Simulation summary

- 4H-CSi, nearest-neighbor Si(C)–H(i) pair, 4H polytype, charge -1, Cs symmetry, atom: the defect's H, with 3 Si as neighbours: r2SCAN highest local vibrational mode (LVM) frequency with only this atom allowed to move 1911 cm⁻¹, middle principal Einstein frequency of the atom with the rest of the lattice held fixed 1429 cm⁻¹, lowest principal Einstein frequency of the atom with the rest of the lattice held fixed 1321 cm⁻¹
- diamond cubic Si, nearest-neighbor C(Si)–N(Si) pair, charge 0, C3v symmetry, atom: the defect's C, with 3 Si as neighbours: r2SCAN highest local vibrational mode (LVM) frequency with only this atom allowed to move 670 cm⁻¹, middle principal Einstein frequency of the atom with the rest of the lattice held fixed 666 cm⁻¹, lowest principal Einstein frequency of the atom with the rest of the lattice held fixed 361 cm⁻¹
- HfO2 (Pca21), nearest-neighbor N(O)–H(i) pair, charge 0, at a 3-fold site of O, C1 symmetry, atom: the defect's H, with 1 N and 2 Hf as neighbours: r2SCAN highest local vibrational mode (LVM) frequency with only this atom allowed to move 3328 cm⁻¹, middle principal Einstein frequency of the atom with the rest of the lattice held fixed 919 cm⁻¹, lowest principal Einstein frequency of the atom with the rest of the lattice held fixed 796 cm⁻¹
- α-quartz SiO2 (P3221), C on O's site next to Ga on Si's site, charge -1, C1 symmetry, atom: the defect's C, with 1 Si and 1 Ga as neighbours: r2SCAN highest local vibrational mode (LVM) frequency with only this atom allowed to move 955 cm⁻¹, middle principal Einstein frequency of the atom with the rest of the lattice held fixed 443 cm⁻¹, lowest principal Einstein frequency of the atom with the rest of the lattice held fixed 278 cm⁻¹